DFT results

At the r²SCAN level, an N vacancy near the interface of a Si3N4 layer on the polar faces of Al0.25Ga0.75N (3.3 Å deep in Al0.25Ga0.75N from interface 2, the N-polar (000-1) face of Al0.25Ga0.75N in contact with Si3N4, coordinated by 1 Al and 3 Ga) (remark: one site in one model; a metastable level in HSE06; not converged with the cell's size; the same calculation in HSE06 missed its lab check) shows a transition level above valence band of Al0.25Ga0.75N (+3/+2) of 0.43 eV.